Computed values

| Formula | Case | Method | Remark | NN distance around Ge [Å] |
|---|---|---|---|---|
| an extra Ge atom in hydrogenated amorphous silicon carbonitride (SiCN:H) with 39% H | charge +1, mean over cells' lowest sites | r2SCAN | this method missed its lab check; the glass is a bond-switching model | 1.79 |